Simulation summary

We ran r2SCAN+U on Zn4Fe11O20 (I41/a) and found that its cell volume per atom is 10.8 Å³/atom. When Au2AgGa (Pmmn) is calculated with r2SCAN, the cell volume per atom is 17.2 Å³/atom.